First-principles data

Formula; Space group; System; Functional; Remark; Specific surface energy [J/m²]
Y2TcRuBeB3; Pc; (10-1) surface; r²SCAN; -; 2.0
Ge3SiO8; P21/c; (010) surface; r²SCAN; -; 1.2
Sr3La4C14; Immm, No. 71; (710) slab; r²SCAN; -; 0.6
BeB6C; C2/m; (22-1) surface; r²SCAN; -; 3.1
CdAs4; P4_12_12, No. 92; (201) slab; r2SCAN+rVV10; may be polar; 0.7
Si2(CN2)N2; Aea2; (110) surface; r2SCAN+rVV10; perhaps lowered by a distortion; 1.6
GdFeNi2Cu2; Cmmm, No. 65; (001) slab; r²SCAN; -; 1.9
YAlS3; Ama2, No. 40; (010) slab; r2SCAN+rVV10; -; 0.1
GeMo2O6; P4_2/mnm, No. 136; (101) slab; r2SCAN+rVV10; -; 1.9
thionyl difluoride; P2_1/c, No. 14; (110) slab; r2SCAN+rVV10; -; 0.1
YIr3B; Pm-3m, No. 221; (110) slab; r2SCAN+rVV10; -; 2.6
La-4310; I4/mmm, No. 139; (001) slab; r²SCAN; -; 1.1
LuBi3O6; P2/c; (011) surface; r²SCAN; perhaps lowered by a distortion; 0.5
BaAgSb; P63/mmc; (10-12) surface; r²SCAN; -; 0.6
MnFeSi2; P2_1, No. 4; (101) slab; r²SCAN; -; 1.9
BaSrPH; P2_1/c, No. 14; (102) slab; r2SCAN+rVV10; -; 0.6